Crystal, Space group, Case, Method, Remark, Result
Sc2Sr2BaO6, "I4/mmm, No. 139", "(101) surface plane, slab thickness = 4.0 Å", DFT-r2SCAN, -, surface energy 0.78 J/m2
TiNbWAl5, P4/mmm, "Re substituting for W, 1 in 4", rev-vdW-DF2, doubtful: it includes the strain energy of another functional's geometry, substitution energy 0.10 eV
Cs2CuAuCl6, I4/mmm, "(100) surface, 14.2 Å film", DFT-HSE06, -, electron affinity 4.87 eV
Sn3PdBa2, "Fmmm, No. 69", -, SCAN, -, density of states within about 0.4 eV of the Fermi level 0.527 states/eV per atom
PtHf4S10, "C2/m, No. 12", "two-dimensional crystal, layer count 2", DFT (LDA), -, calculated smallest direct gap 1.138 eV
MnIn2ZnO6, "R3, No. 146", "point defect Pb_In (site 1 of 2), 1/8 substitution", evGW@r2SCAN, doubtful, calculated widest gap near the Fermi level 1.541 eV
CoS2Cl2, "C2/m, No. 12", -, HISS, -, calculated band gap 1.83 eV
Ba2Pt4GeSb3, P-4m2, -, DFT-r2SCAN, -, volume 23.5 Å³/atom
AlIn5P3As3, "P1, No. 1", -, DD-r2SCANH, -, calculated widest gap near the Fermi level 1.251 eV; calculated gap between filled and empty levels 1.251 eV
LuLiSTe, "P3m1, No. 156", -, DFT-HSE06, -, lattice constant a 4.139 Å; lattice constant c 6.910 Å; density 5.533 g/cm³; mean distance to the nearest neighbour 2.554 Å; shortest distance between two atoms 2.387 Å
Sc2Y2CSb2, "I4/mmm, No. 139", "point defect Ge_Sb, 1/10 substitution", BEEF-vdW, -, density of states within about 0.4 eV of the Fermi level 0.712 states/eV per atom
MoSeTe, "P6_3mc, No. 186", "two-dimensional crystal, layer count 1", DFT (LDA), -, calculated smallest direct gap 1.317 eV